Al3Pt12Nb (P4/mmm, No. 123), Cd-on-Al substitution (Cd_Al) (site 2 of 2), sublattice concentration 1/6 by GGA-PBEsol => substitution energy 1.9 eV
AlZn8Sc3 (R3m, No. 160), Si-on-Al substitution (Si_Al), sublattice concentration 1/4 by r²SCAN+SOC (remark: doubtful: it includes the strain energy of another functional's geometry) => substitution energy 0.6 eV
cinnabar mercury telluride, As-on-Hg substitution (As_Hg), sublattice concentration 1/12 by rVV10 (remark: doubtful: it includes the strain energy of another functional's geometry) => substitution energy 0.8 eV
Sc4N2Se3 (C2/m), As substituting for N, 1 in 6 by GGA-PBEsol => substitution energy 2.4 eV